Task: estimate the r²SCAN on HSE06 geometries result for La replacing Hf in monoclinic hafnia (No. 14) (charge +1, spin 1, about C1 symmetry, nucleus: La with 7 O at 2.31 to 2.42 Å, part of the defect, 2.34 Å from the atom with the most spin) (remark: a lower, rearranged state exists).
Answer: ∫(ρ↑ − ρ↓) dV over the atom's Voronoi cell 0.041 electrons

Task: estimate the r²SCAN on HSE06 geometries result for interstitial N in beta-Si3N4 (P63/m) (charge 0, spin 1/2, about Cs symmetry, nucleus: Si with 5 N at 1.74 to 1.83 Å, 1.83 Å from the atom with the most spin).
Answer: ∫(ρ↑ − ρ↓) dV over the atom's Voronoi cell -0.001 electrons

Task: estimate the r²SCAN on HSE06 geometries result for a vacancy of In in zinc-blende InP (F-43m) (charge -2, spin 1/2, about C3v symmetry, nucleus: In with 4 P at 2.51 to 2.59 Å, 4.9 Å from the atom with the most spin, mean of 6 alike).
Answer: ∫(ρ↑ − ρ↓) dV over the atom's Voronoi cell 0.000 electrons

Task: estimate the HSE06 result for a P vacancy in zinc-blende gallium(III) phosphide (charge -2, spin 1/2, about C2 symmetry, nucleus: P with 4 Ga at 2.36 to 2.39 Å, 6.39 Å from the atom with the most spin, mean of 2 alike) (remark: this charge is never the stable one).
Answer: ∫(ρ↑ − ρ↓) dV over the atom's Voronoi cell 0.014 electrons, local s-channel spin population (PAW-sphere projection) 0.003 electrons, net p-electron spin within the atom's projector augmented-wave sphere 0.004 electrons and d-projected spin magnetization within the atom's PAW sphere 0.001 electrons

Task: estimate the DD-PBE0 on HSE06 geometries result for Zn replacing Si in 4H-silicon carbide (4H polytype, charge 0, spin 1, on the hexagonal site of Si, about Cs symmetry, nucleus: Si with 4 C at 1.85 to 1.89 Å, 1.85 Å from the atom with the most spin, mean of 2 alike).
Answer: ∫(ρ↑ − ρ↓) dV over the atom's Voronoi cell 0.006 electrons

Q: What does PBEsol on HSE06 geometries give for a substitutional N impurity next to a substitutional Zn impurity in silicon-I (charge 0, spin 1/2, about Cs symmetry, nucleus: Si with 4 Si at 2.36 to 2.37 Å, 3.85 Å from the atom with the most spin, mean of 2 alike)?
A: The ∫(ρ↑ − ρ↓) dV over the atom's Voronoi cell is 0.016 electrons.

Q: What does PBEsol on HSE06 geometries give for interstitial Ir in alpha-quartz SiO2 (P3221) (charge +1, spin 1, about C2 symmetry, nucleus: Si with 4 O at 1.60 to 1.63 Å, 3.4 Å from the atom with the most spin, mean of 2 alike)?
A: The ∫(ρ↑ − ρ↓) dV over the atom's Voronoi cell is 0.001 electrons.

Task: estimate the DD-PBE0 on HSE06 geometries result for P replacing Al in α-aluminum oxide (charge +1, spin 1/2, about C3 symmetry, nucleus: P with 3 O at 1.64 Å, part of the defect and with the most spin) (remark: this charge is never the stable one).
Answer: ∫(ρ↑ − ρ↓) dV over the atom's Voronoi cell 0.477 electrons

Task: estimate the HSE06 result for an oxygen divacancy in tetragonal HfSiO4 (hafnium orthosilicate) (No. 141) (charge -1, spin 1/2, about C1 symmetry, nucleus: Hf with 6 O at 2.13 to 2.58 Å, with the most spin) (remark: this charge is never the stable one).
Answer: ∫(ρ↑ − ρ↓) dV over the atom's Voronoi cell 0.344 electrons, local s-channel spin population (PAW-sphere projection) 0.002 electrons, net p-electron spin within the atom's projector augmented-wave sphere 0.002 electrons and d-projected spin magnetization within the atom's PAW sphere 0.266 electrons

Task: estimate the DD-PBE0 on HSE06 geometries result for C replacing O next to an O vacancy in monoclinic zirconium dioxide (charge -1, spin 1/2, on the O site with 4 Zr at a mean 2.21 Å and the O site with 3 Zr at a mean 2.09 Å, about C1 symmetry, nucleus: Zr with 6 O at 2.04 to 2.28 Å, with the most spin).
Answer: ∫(ρ↑ − ρ↓) dV over the atom's Voronoi cell 0.331 electrons

Q: What does r²SCAN on HSE06 geometries give for a vacancy of Ge next to a vacancy of Si in zinc-blende SiGe (F-43m) (an ordered alloy, charge -3, spin 1/2, about C1 symmetry, nucleus: Ge with 3 Si at 2.42 to 2.45 Å, 3.41 Å from the atom with the most spin) (remark: sensitive to the k-mesh)?
A: The ∫(ρ↑ − ρ↓) dV over the atom's Voronoi cell is 0.126 electrons.

Task: estimate the PBEsol on HSE06 geometries result for Al on La's site in hexagonal La2O3 (P-3m1) (charge -1, spin 1/2, about Cs symmetry, nucleus: La with 7 O at 2.34 to 2.88 Å, 3.74 Å from the atom with the most spin) (remark: the cell is far too small for this state).
Answer: ∫(ρ↑ − ρ↓) dV over the atom's Voronoi cell 0.100 electrons

Q: What does r²SCAN on HSE06 geometries give for a H interstitial defect in alpha-quartz germania (charge 0, spin 1/2, about C1 symmetry, nucleus: O with 2 Ge at 1.74 to 1.82 Å, 1.82 Å from the atom with the most spin) (remark: this charge is never the stable one)?
A: The ∫(ρ↑ − ρ↓) dV over the atom's Voronoi cell is 0.162 electrons.

Q: What does r²SCAN on HSE06 geometries give for Al on Ti's site in anatase TiO2 (I41/amd) (charge +1, spin 1, about Cs symmetry, nucleus: Al with 6 O at 1.87 to 2.06 Å, part of the defect, 1.98 Å from the atom with the most spin) (remark: a lower, rearranged state exists)?
A: The ∫(ρ↑ − ρ↓) dV over the atom's Voronoi cell is -0.013 electrons.